Simulation summary

amorphous InGaO_x (In/Ga = 3/1), In atom (bonded to 5 O; 2.45 Å from the defect) at interstitial H (charge -1; as a hydroxyl; nearest metals In at 2.4 Å, In at 2.5 Å, In at 2.6 Å, Ga at 2.9 Å and In at 2.9 Å) | LAK on r2SCAN geometries (remark: such values missed their lab check, which had only other elements; a learned potential made the glass; it may ionize in a larger cell; metals trap two of the electrons, and in HSE06 such forms are almost never as stable as charge +1) | ¹¹⁵In C_Q -221 MHz
Cl substituting for Si at the coincidence interface of tetragonal WSi2(110) with Ta-terminated WC-type TaN(0001), one solute atom per 0.71 nm², matched at 4:9 surface cells, rotated by 0.2°, TaN strained by 3.1% and 2.3% | DFT-PBEsol (remark: the same calculation in r2SCAN missed its lab check; an idealized interface, with no sites tried inside the TaN; the conductor would break within itself first) | effect of solute on work of separation, per solute atom, Rice-Wang (positive = cohesion-enhancing, negative = embrittling), WSi2-side fracture surface carrying the solute -3.22 eV
CsCl-type NiAl(110) / Ta-terminated rock-salt TaN(111) (3 atomic planes) / CsCl-type NiAl(110) junction, listed from the bottom up, matched at 8:11:8 surface cells, strained by up to 2.4%, each crystal's close-packed rows turned from the last one's by 8° then 8° | DFT-r2SCAN (remark: an idealized interface) | NiAl/TaN interfacial spacing (NiAl underneath) 2.28 angstrom | smallest aluminum-nitrogen distance between the lower NiAl and the TaN 3.55 angstrom | smallest aluminum-tantalum distance between the lower NiAl and the TaN 2.65 angstrom | smallest nickel-nitrogen distance between the lower NiAl and the TaN 3.48 angstrom | smallest nickel-tantalum distance between the lower NiAl and the TaN 2.45 angstrom
amorphous GaZnO_x (Ga/Zn = 1/1), O atom (bonded to 3 Zn; 2.93 Å from the defect) at an O vacancy holding one H (charge +1; as H on metal; the missing O was bonded to 1 Ga and 3 Zn; nearest metals Zn at 1.7 Å, Zn at 1.8 Å, Zn at 2.6 Å, Ga at 3.2 Å and Ga at 3.2 Å) | HSE06 on r2SCAN geometries (remark: such values missed their lab check; a learned potential made the glass; includes a lasting rearrangement of the glass) | ¹⁷O C_Q 4.74 MHz
bare (110) face of RuAl, C atom (in C4H11NSi; bonded to 2 H, N and C; one of 2 alike) of reacted SiH3(NEt2) (split into C4H11NSi (on Al and Ru) and 2 × H (on Ru)), coverage 1.00 per nm² | PBEsol ΔSCF on r2SCAN+rVV10 geometries (remark: not checked against measurements; other products may be lower) | core-level C 1s binding-energy shift (relative to C bonded to 2 H, N and C in gaseous SiH3(NEt2), after adding the adsorbate-free surface's work function) -1.24 eV
an isolated pair of neutral V and Ge atoms, lowest electronic state found, relative to the separate atoms | scalar-relativistic ωB97M-V (remark: not checked against measurements) | interaction energy at a separation of 0.6 Å 668.5 eV | interaction energy at a separation of 0.7 Å 397.4 eV | interaction energy at a separation of 0.8 Å 250.0 eV | interaction energy at a separation of 0.9 Å 159.2 eV | interaction energy at a separation of 1 Å 101.0 eV | interaction energy at a separation of 1.1 Å 63.89 eV
nitrogen substituting for oxygen in amorphous indium gallium zinc oxide (In:Ga:Zn = 2:3:1), at an O site originally bonded to Ga at 1.95 Å, Ga at 2.12 Å, In at 2.13 Å, In at 2.30 Å | HISS (remark: a learned potential made the glass; not checked against measurements, and a related check on crystals missed; one site in one model) | (1+/1-) defect level below the bottom of the conduction band 1.49 eV | (1+/1-) defect level above the top of the valence band 1.98 eV
zinc-blende phase of GaN in which beryllium substitutes for 2.08% of the cations and oxygen for 2.08% of the anions, stress-free, one quasi-random Ga47BeN47O cell | DFT-r2SCAN (remark: the same calculation in HSE06 missed its lab check) | calculated band gap (counting any defect levels) 2.21 eV